At the ωB97M-V//ωB97X-D3(BJ) level, gaseous IrOI2⁻ (anion of: diiodooxoiridium) shows a multiplicity of the electronic ground state of 3.
At the r2SCAN+rVV10 level, the band of the rock of CH2 bonded to C and Si (mixed with the rock of CH3 bonded to C; rock of CH2 bonded to two C; one mode per cell) at the reacting site after the step O-H* + Si(nPr)Cl3 → O-Si(nPr)Cl2* + HCl on α-cristobalite SiO2(101) slab bearing 4.9 single silanols (≡Si-OH) per square nanometer of surface (supercell cross-section 1.6 nm²) (remark: not checked against measurements; the product may have lower forms) shows an integrated IR absorption intensity per cell, polarised along the surface normal of 0.9 km/mol.
At the rev-vdW-DF2 level, CH3CHCH2/θ-CuAl2(001) (Al-terminated) shows a change in zero-point energy upon adsorption of 0.01 eV, a net QTAIM charge on the adsorbate of -1.36 e, a ΔΦ upon adsorption (1 adsorbate per 1.46 nm²) of -0.01 eV and a highest adsorbate normal-mode frequency (harmonic approximation) of 2976 cm^-1.
At the transition-state theory on ωB97M(2)//PBE0-D3(BJ) level, the gas-phase reaction Be(OEt)2 → Be(OH)(OEt) + C2H4 (remark: not checked against measurements) shows a decadic logarithm of k∞ in s⁻¹ at a temperature of 200 °C of -16.5, a decadic logarithm of k∞ in s⁻¹ at a temperature of 300 °C of -11.2 and a decadic logarithm of k∞ in s⁻¹ at a temperature of 400 °C of -7.4.
At the DD-RSH-CAM level, interstitial Ru (Ru_i) in orthorhombic Ta3N5 (remark: a lower state may be missing; a charge may not be stable; a further charge may be stable; this method missed its lab check) shows a maximum stable charge state of 5 e.
At the RPBE ΔSCF on r2SCAN+rVV10 geometries level, a surface Co atom (bonded to 7 Si, and to N of the adsorbate; 0.2 Å below the adsorbate-free surface's top heavy atom) beside intact adsorbed N2 on adsorbate-free (111) surface of CoSi2 with Si/Co/Si as its top three atomic layers (adsorbed at an areal density of 0.91/nm²) (remark: its lab check passed, but had no case like this; its calibration, in a metal, may not carry over) shows a Co 2p3/2 core-electron binding energy (CEBE) from EF on a scale anchored to one measured line of 778.71 eV.
At the CCSD(T)//PBE0-D3(BJ) level, the gas-phase reaction SiMe2Cl2 + NH3 → SiMeCl2(NH2) + CH4 (remark: not checked against measurements; the barrier from the reactants' complex may be much higher) shows a Δ‡H (one step, 298 K, from separated reactants) of 207.3 kJ mol⁻¹.
According to ωB97M-V//ωB97X-D3(BJ), MnI(CO)2⁺ → MnI(CO)⁺ + CO (gas phase) (remark: not checked against measurements) has a dissociation energy at 0 K of 0.78 eV.
According to HSE06 on r2SCAN+rVV10 geometries, gadolinium-doped Hf0.5Zr0.5O2 in the polar Pca2_1 phase, Gd on 6.25% of cation sites with compensating V_O on 1.56% of O sites (-1% biaxial strain relative to the polar phase's (111) plane, lowest-energy orientation for this phase, one Hf15Zr15Gd2O63 SQS cell) (remark: not checked against measurements) has a total energy difference with respect to the Pca2_1 ferroelectric film of 0.0 meV per formula unit.
At the PBE0-D3(BJ)//ωB97X-D3(BJ) level, dissociative electron attachment to gas-phase Fe(C4H6)(CO)3 producing Fe(C4H6)(CO)2⁻ and CO (ligand: butadiene) (remark: not checked against measurements; the double hybrid and the other functionals disagree) shows a 0 K thermochemical limit for the reaction of 0.12 eV.
According to r2SCAN, an O atom (bonded to 3 In; 1.91 Å from the defect) at an O vacancy holding two H (charge +2; as one H on metal and a hydroxyl; the missing O was bonded to 3 In; nearest metals In at 1.8 Å, In at 2.2 Å, In at 2.3 Å, In at 3.7 Å and In at 3.7 Å) in amorphous In-Ga oxide (In:Ga = 3:1) (remark: not checked against measurements; a learned potential made the glass; without the cell's charged background, about 0.2 eV higher per unit of positive charge; with the core hole its sign may differ) has an initial-state chemical shift of the O 1s binding energy from its mean in the defect-free film of -0.14 eV and a change in the atom's initial-state O 1s binding energy on introducing the defect of 0.40 eV.
According to HSE06, HfNi3 [R-3m] (r2SCAN structure) has a Sharvin conductance per unit area through the (0001) plane of 0.300 ×10¹⁵ S/m², a Sharvin conductance per unit area through the (10-10) plane of 0.178 ×10¹⁵ S/m², a Sharvin conductance per unit area through the (11-20) plane of 0.173 ×10¹⁵ S/m² and a Sharvin conductance per unit area through the (10-11) plane of 0.186 ×10¹⁵ S/m².
At the r2SCAN level, 1/2[110](001) slip in Pt [Fm-3m] (remark: not checked against measurements) shows an unstable SFE with out-of-plane relaxation only of 471 mJ/m², a position of the unstable stacking fault as a fraction of the slip vector (normal relaxation only) of 0.4 and a maximum restoring stress, relaxation along the plane normal only of 8.32 GPa.
At the r2SCAN+rVV10 level, the band of the rock of CH3 bonded to C (the 2nd highest in wavenumber of 3 such; 2 modes per cell) at the reacting site after the step N-H* + Hf(NEtMe)4 → N-Hf(NEtMe)3* + HNEtMe on β-Si3N4(0001) with 6.0 NH2/nm² and 6.0 NH/nm² (supercell cross-section 1.5 nm²) (remark: the product may have lower forms) shows a share of the assigned vibration in the band of 25 %.
At the PBEsol on HSE06 geometries level, interstitial Fe (Fe_i) in 4H-SiC [P6_3mc] (4H polytype, charge 0, spin 1, about C3v symmetry, nucleus: Si with 4 C at 1.87 to 1.94 Å and 1 Fe at 2.33 Å, 2.33 Å from the atom with the most spin, mean of 3 alike) (remark: the isotropic part lacks core polarization) shows an A_iso(²⁹Si) of 0.59 MHz and an anisotropic ²⁹Si hyperfine constant b (A∥ = a + 2b) of -1.53 MHz.
According to ωB97M-V//ωB97X-D3(BJ), gaseous AlMe(NH2)2 (name: diamido(methyl)aluminium) has an E(cation, optimized) − E(cation, neutral geometry) of -0.28 eV.
At the HSE06//r2SCAN+rVV10 level, the removal of one surface atom as H2O(g) on previously adsorbate-free (110) face of rutile-structure TiO2 loaded with 2.6 HCl per square nanometer (1.15 nm^2 surface supercell) (remark: not checked against measurements; an upper bound; sensitive to the slab's thickness) shows an energy required for removal at the least strongly held site found, any ligands being taken from the surface of 1.91 eV.
At the LDA level, P21/c HfO2 co-doped with 6.25% Gd and 3.12% Si on the cation sublattice, charge-compensated by vacancies on 1.56% of O sites (cell and ions relaxed to zero stress, single Hf29Gd2SiO63 SQS cell) (remark: not checked against measurements) shows an energy difference from the polar Pca2_1 phase, E − E(Pca2_1) of -33.0 meV per formula unit.
At the r2SCAN+rVV10 level, a T-phase (P4mm) PbTiO3 (001) layer between two grounded Rh (001) contacts (17 cation planes thick, ending in TiO2, fcc Rh strained to fit the film, abrupt single-domain model) (remark: this method missed its lab check; carriers spilled into the film in r2SCAN+rVV10, so barriers and fields reflect a pinned band edge, not the interface; includes any change in the interface's bonding) shows a ΔΦB for electrons (P away from electrode − P toward electrode) of 1.03 eV, a ΔφBn on switching P from pointing toward the electrode to pointing away from it, scaled to the thick-film limit of 1.31 eV and an effective charge-screening length l_eff of 0.063 Å.
According to rev-vdW-DF2//r2SCAN+rVV10, Cu(111) slab, initially bare, with H surface coverage of 9.1 atoms per square nanometre (0.66 nm^2 surface supercell) (remark: r2SCAN+rVV10 missed its lab check on level shifts) has an electronic work function of 5.04 eV and a modification-induced work function change, ΔΦ of -0.02 eV.
According to HSE06 (partly with r2SCAN force constants) + T-matrix and Boltzmann transport, Zn replacing Al (Zn_Al) in zinc-blende AlP [F-43m] (q = -1, without phonon-carrier scattering) (remark: the same calculation in r2SCAN missed its lab check on dopants that give free carriers; the defect's scattering is probably a little low) has a kL (300 K, defect conc. 1e17 cm⁻³) of 105 W m-1 K-1, a κph (T = 300 K, n_def = 1 × 10¹⁸ cm⁻³) of 103 W m-1 K-1, a 300 K lattice thermal conductivity at a defect density of 1E19 cm-3 of 91.5 W m-1 K-1, a κph (T = 300 K, N_def = 1 × 10²⁰ cm⁻³) of 55.8 W m-1 K-1 and a κL at 300 K with 1 × 10²¹ defects/cm³ of 22.5 W m-1 K-1.
At the r2SCAN on r2SCAN+rVV10 geometries level, an O atom (in H2HfO2; bonded to H and Hf; one of 2 alike) of the adsorbed product of the step O-H* + O-Hf(OH)3* → (O)2Hf(OH)2* + H2O (earlier: HfCl4 binds at O-H and loses Cl as HCl, then H2O replaces the grafted group's Cl with OH, releasing HCl (three times)) on hydroxyl-terminated α-Al2O3(0001) at a bridging OH coverage of 15.3 nm⁻² (adsorbed at an areal density of 0.73/nm²) (remark: the product may have lower forms) shows a ground-state Bader charge of O of -1.34 e, a Q_Bader of O (final state, incl. core-hole charge) of -0.80 e and a gain in QTAIM electron population of the adsorbate due to the core hole (exaggerates the charge transfer) of 0.23.
According to rev-vdW-DF2, CHCHCHCHCH adsorbed on Si-terminated NiSi2(111) has a shortest adsorbate-to-substrate C–Si bond distance of 1.87 Å and a length of the longest C-C bond within the adsorbed species of 1.52 Å.
At the r2SCAN level, a Ga dangling bond (backed by three N) near the interface of SiO2 on the polar faces of Al0.25Ga0.75N (0.6 Å into the Al0.25Ga0.75N from interface 1, the metal face, (0001), of Al0.25Ga0.75N against SiO2, total charge 0, reaction: Ga• + HF → Ga-F + H) (remark: one path at one site in one model; the released atom ends up bonded, not free; an end point may not be fully relaxed; a doubtful saddle; no saddle lies above both ends; more than one step, with one saddle converged; not checked against measurements) shows a barrier for the forward reaction of 0.00 eV.
According to PBE0-D3(BJ)//ωB97X-D3(BJ), dissociative electron capture by gaseous FeCl2(CO) to give FeCl(CO)⁻ and atomic chlorine (remark: not checked against measurements) has a 0 K thermochemical limit for the reaction of 2.16 eV.
According to optB88-vdW//rev-vdW-DF2, the reaction AlH(acac)* → Al(acac)* + H* on Al/Ir-terminated IrAl(110) (acac: acetylacetonate) (remark: this method puts whole depositions too far uphill; a bond is so stretched that an adsorbate may be little more than its pieces) has a ΔrE for separately adsorbed species of -0.04 eV.
At the r2SCAN level, an H atom (neighbours In at 1.91 Å (which has 5 O), Ga at 1.95 Å (4 O); nearest O at 1.99 and 2.27 Å) at interstitial H (charge 0; as H on metal; nearest metals In at 1.9 Å, Ga at 2.0 Å, Zn at 2.4 Å, In at 3.5 Å and Zn at 3.6 Å) in amorphous mixed oxide of indium, gallium and zinc in the atomic proportions 3:1:1 (remark: a learned potential made the glass; the structure isn't a minimum in HSE06; this form is never the stable one in HSE06) shows a s-projected atomic spin population (PAW sphere) of 0.168 electrons.
At the r2SCAN+rVV10//rev-vdW-DF2 level, AlH(CH3)2F* → Al(CH3)2F* + H* on F-precovered, Al-terminated RuAl(100) (13.0 F/nm²) (cell cross-section 1.07 nm^2) (remark: this method puts whole depositions too far uphill; the surface itself rearranges; the layer rearranges into a higher form than its reference, and a lower one may exist; an adsorbed state may be short-lived) shows a ΔrE for separately adsorbed species of -0.03 eV.
At the DD-RSH-CAM level, F on N's site in Si2ON2 [Cmc21] shows a d_min(F–Si), q = +2 of 1.74 Å, an off-centre displacement of the F atom at charge +2 of 0.30 Å, a d_min(F–Si), q = 0 of 1.57 Å, an off-centre displacement of the F atom at charge 0 of 1.47 Å, a d_min(F–Si), q = -1 of 1.73 Å and an off-centre displacement of the F atom at charge -1 of 1.70 Å.
According to B2GP-PLYP-D3(BJ)//ωB97X-D3(BJ), the gas-phase electron-impact dissociative ionization ZrF4(CO) + e⁻ → CO⁺ + ZrF4 + 2e⁻ (remark: not checked against measurements) has a 0 K thermochemical limit for the reaction of 14.34 eV.
According to B2GP-PLYP-D3(BJ)//ωB97X-D3(BJ), the gas-phase dissociation NiCl2(OMe2) → NiCl2 + Me2O (remark: not checked against measurements) has a D_0 of 1.00 eV.
According to r2SCAN+rVV10, strontium-doped Hf0.5Zr0.5O2 in the polar Pca2_1 phase, Sr on 6.25% of cation sites with compensating V_O on 3.12% of O sites (cell and ions relaxed to zero stress, single Hf15Zr15Sr2O62 SQS cell) (remark: not checked against measurements) has an ε∞ (mean) of 4.77.